{"compound": "Cmc2₁ BaZnF₄(010) on P2₁/c SrBiO₃(010)", "method": "r2SCAN+rVV10", "work of separation [J/m²]": 0.935, "shortest distance across [Å]": 2.42, "interface dipole [eV]": -0.118}
{"compound": "R-3m RbTmO2(10-14) on Pmc21 InGaN2(010) [wurtzite (10-10)]", "method": "r2SCAN+rVV10", "work of separation [J/m²]": 1.03, "shortest distance across [Å]": 2.19, "interface dipole [eV]": -3.01}
{"compound": "P-3m1 MgCl₂(0001) on P-4m2 HgCdTe₂(112) [zincblende (110)], lattice match 2", "method": "r2SCAN+rVV10", "work of separation [J/m²]": 0.132, "shortest distance across [Å]": 3.63, "interface dipole [eV]": -0.0354}
{"compound": "Pm-3m BaZrO₃(100) on Fd-3m Co₃O₄(100)", "method": "r2SCAN+rVV10", "work of separation [J/m²]": 2.26, "shortest distance across [Å]": 1.80, "interface dipole [eV]": -0.228}
{"compound": "F-43m BeTe(100) on Fm-3m BaS(100)", "method": "r2SCAN+rVV10", "work of separation [J/m²]": 0.737, "shortest distance across [Å]": 1.99, "interface dipole [eV]": 1.50}
{"compound": "Fm-3m Pt(111) on P4/mmm MnPt(101)", "method": "r2SCAN+rVV10", "work of separation [J/m²]": 4.31, "shortest distance across [Å]": 2.70, "contact potential [eV]": 0.873}
{"compound": "I4/mmm Rb₂HgO₂(001) on Fd-3m Ge(110), lattice match 4", "method": "r2SCAN+rVV10", "work of separation [J/m²]": 0.235, "shortest distance across [Å]": 3.51, "interface dipole [eV]": -1.78}
{"compound": "R-3m B6P(10-11) on F-43m BN(110)", "method": "r2SCAN+rVV10", "work of separation [J/m²]": 2.08, "shortest distance across [Å]": 1.58, "interface dipole [eV]": 0.132}